{"formula": "otherwise clean Si(001)-2×1, calculated in a cell of four dimers", "case": "reaction H* + H* → H2(g) (recombinative desorption) at neighbouring atoms of two dimers in one row (Si-H and Si-H), 1.18 nm² cell", "xc": "rev-vdW-DF2//r2SCAN+rVV10", "remark": "r2SCAN+rVV10 missed its lab check on barriers; a bare dimer is flat rather than buckled in some state; a state with two lone dangling bonds may have a lower, spin-polarized form; an unconfirmed saddle", "E_act [eV]": 2.01, "ΔE‡_rev (adsorbed products) [eV]": 0.07}
{"formula": "amorphous SiO2 with 4.1 OH per nm², carrying the product of O-H* + Mo(cht)(CO)3 → O-Mo(CO)3(cht·H)*", "case": "reaction Mo(CO)3(cht·H)* + H2 → Mo(CO)2(cht·H)(H2)* + CO, 1.45 nm² surface unit cell", "xc": "ωB97M-V//r2SCAN+rVV10", "remark": "not checked against measurements; from a constrained structure, not a true saddle; one patch of a glass that a learned potential made; the slab has a lower form", "surface reaction barrier starting from the adsorbed state [eV]": 0.89, "transition-state energy relative to the separated reactants [eV]": 0.70}